DFT results

VNa3O4 (space group I-42m), Mo_V defect, 1 out of 4 / DFT-PBEsol / energy of substitution 2.9 eV